Simulation summary

Pb$_{3}$Sn$_{3}$S$_{3}$TeSe$_{2}$ (Cm) by DFT-PBEsol => Se–neighbour distance averaged over the 6 closest atoms 3.025 Å, Te–neighbour distance averaged over the 6 closest atoms 3.119 Å
BiSb$_{3}$Se$_{2}$Te$_{4}$ (Cm) by PBE+D3(BJ) => Se–neighbour distance averaged over the 6 closest atoms 3.017 Å
lead tin selenide (Pb$_{3}$Sn$_{2}$Se$_{5}$) (C2/m) by DFT-r2SCAN => Se–neighbour distance averaged over the 6 closest atoms 3.059 Å
Mg6 S1 Se1 Te4 (#8) by DFT-r2SCAN => Se–neighbour distance averaged over the 6 closest atoms 2.810 Å, S–neighbour distance averaged over the 6 closest atoms 2.745 Å